First-principles data

1. dissociation of adsorbed C₂H₅ into adsorbed C₂H₄ and H on Mo/Si-terminated tetragonal MoSi₂(110): harmonic transition-state theory on optB88-vdW//rev-vdW-DF2 (remark: the same calculation in rev-vdW-DF2 missed its lab check on barriers) base-10 logarithm of the forward reaction rate constant in s⁻¹ at 200 °C 6.3, base-10 logarithm of the forward reaction rate constant in s⁻¹ at 300 °C 7.5, base-10 logarithm of the forward reaction rate constant in s⁻¹ at 400 °C 8.2, log10(k_rev/s⁻¹) at 300 °C, per site at unit coverages 6.5
2. Ti3SiC2 (P63/mmc), Os on C's site: optB86b-vdW on r²SCAN geometries (remark: not checked against measurements) heat of solution of osmium (references: bulk Os, diamond-phase carbon) 6.49 eV